Calculations on O substituting for N (site 1 of 3) in HfZrCN in P3m1 (1 in 9) with PBEsol yield a substitution energy of -1.39 eV.